DFT results

When BiMgF5 (space group Immm) is calculated with DFT (r2SCAN), the mean Bader charge (Bi) is 2.30 e, the mean Bader charge (Mg) is 1.80 e and the mean Bader charge (F) is -0.82 e.